r2SCAN+D3(BJ)+SOC gives famatinite Cu3SbS4 (-1% uniaxial strain along [100]) a density of states within about 0.2 eV of the Fermi level of 0.128 states/eV per atom, an energy relative to the unstrained cell of 0.306 meV/atom and a uniaxial stress, positive in tension of -0.509 GPa.

GLLB-SC gives Zn2SSe (space group P3m1) (at 2 GPa) a calculated band gap of 2.81 eV.